Simulation summary

Q: What does transition-state theory on r2SCAN+rVV10 give for MoCl5 adsorbed on a full inhibitor layer of trimethoxy(propyl)silane (bound by Si(nPr)(OMe)3 + H* → SiC5H13O2* + CH4O; 2.5 per nm²) on amorphous HfO₂ with 6.7 OH/nm² (1.19 nm² periodic slab, gas held at 10 Pa) (remark: not checked against measurements; one patch of a glass that a learned potential made; with estimated vibrations)?
A: The log10 of the equilibrium fractional coverage by the intact molecule at 400 °C, ignoring reactions is -8.7.

Q: What does transition-state theory on rev-vdW-DF2//r2SCAN+rVV10 give for H2 adsorbed on TiN(111), with a full layer of O in the places of the next N, and H on one O in three, carrying the product of O-H* + WF6 → O-WF5* + HF (0.93 nm² cell, gas at 10 Pa) (remark: not checked against measurements)?
A: The log10 of the equilibrium fractional coverage by the intact molecule at 250 °C, ignoring reactions is -7.0.